Calculated properties

compound	symmetry	case	observed	functional	calculated band gap [eV]
InAlO3	R32	-	-	PBE0	4.7
HfZrTiSe6	-	sheet	-	LAK	0.8
wurtzite ZnSe	P63mc	-	band gap = 2.8 eV (wurtzite)	PBE0	2.8
Li2BiNbO6	R3	uniaxial strain ∥ [0001]: +0.5%	-	HSE06@PBE	3.1
MgSnCSe	R3m	uniaxial strain ∥ [11-20]: -2.4%	-	DFT-PBE	0.0
TaNbO5	Cmcm	-	-	r2SCAN+rVV10	1.8
orthorhombic Sb2Se3	Pnma	+3% equibiaxial strain in (100)	unstrained Sb2Se3 (orthorhombic, Pnma): band gap = 1.2 eV	HSE06@PBE	1.4
ZnTeCl	P21/m	-	-	r2SCAN+rVV10	0.0
BaSnGe3O9	P-6c2	pressurized to 4 GPa	-	WC	3.1
CuAlTe2	I-42d	uniaxial strain ∥ [110]: -2.4%	unstrained CuAlTe2 (I-42d): band gap = 2.06 eV	DFT-PBEsol	1.2
PtPdSi4	R-3m	+1.5% shear deformation between [1-100] and [0001]	-	RPBE	0.0
InFeO3	R3c	ferromagnetic	-	DFT (r2SCAN)	0.0